Ni2Cu3 (space group Immm), (001) face, t_film = 6.3 Å; GGA-PBEsol (remark: doubtful: it includes the strain energy of another functional's geometry); γ_surf: 3.12 J/m²
GaAl3As4 (space group R3m), (11-20) surface, 8.0 Å film; PBE+D3 (remark: doubtful: it includes the strain energy of another functional's geometry); γ_surf: 0.90 J/m²
α-quartz silica (space group P3221), (0001) face, t_film = 7.3 Å; PBE+D3(BJ) (remark: doubtful: it includes the strain energy of another functional's geometry); γ_surf: 2.37 J/m² [experiment: SiO2 (quartz, P3121): mean surface energy = 0.78 J/m² (powder)]
ThS (space group Fm-3m), (110) surface, 10.0 Å film; r²SCAN; γ_surf: 1.32 J/m²
CuAs2 (space group Pnnm), (100) face, t_film = 7.1 Å; GGA-PBE; γ_surf: 0.53 J/m²
ZrTaIr2Si2 (space group Pmn21), (100) face, t_film = 7.8 Å; GGA-PBE; γ_surf: 2.61 J/m²
Ru2PAs (space group Pmc21), (010) face, t_film = 6.5 Å; MACE-MPA-0 (machine-learned potential); γ_surf: 1.73 J/m²
IrAgTe4 (space group P21/c), (010) face, t_film = 6.6 Å; LDA (remark: doubtful: it includes the strain energy of another functional's geometry); γ_surf: 0.68 J/m²